First-principles data

DD-RSH-CAM predicts that the point defect $\mathrm{Mn_{Ti}}$ in tetragonal barium titanate (remark: the perfect host is probably unstable at 0 K; less sure for a partly filled d or f shell; this method missed its lab check) has a transition level above valence band (-1/-2) of 1.94 eV, a transition level below conduction band (-1/-2) of 2.38 eV, a transition level above valence band (-2/-3) of 3.65 eV and a transition level below conduction band (-2/-3) of 0.66 eV.
DD-RSH-CAM predicts that the point defect $\mathrm{In_{Ti}}$ in cubic strontium titanate (remark: set by a bond between the host's own atoms, which hardly bind the guest; this method missed its lab check) has a transition level above valence band (+1/-1) of 1.03 eV and a transition level below conduction band (+1/-1) of 3.24 eV.
HSE06 predicts that the ($\mathrm{Lu_{Hf}}$ + $\mathrm{Nb_{Hf}}$) complex in monoclinic hafnium oxide (most favourable atomic arrangement for each defect charge) (remark: not checked against measurements) has a transition level above valence band (+1/0) of 0.29 eV, a pressure coefficient of the transition level's height above the valence band (+1/0) of -2 meV/GPa and a pressure coefficient of the transition level's depth below the conduction band (+1/0) of 3 meV/GPa.
HSE06 predicts that Cu on In's site in InAlP2 [P-4m2] (remark: less sure for a partly filled d or f shell; this method missed its lab check) has a transition level above valence band (0/-1) of 0.39 eV, a transition level below conduction band (0/-1) of 1.87 eV, a transition level above valence band (-1/-2) of 1.03 eV and a transition level below conduction band (-1/-2) of 1.23 eV.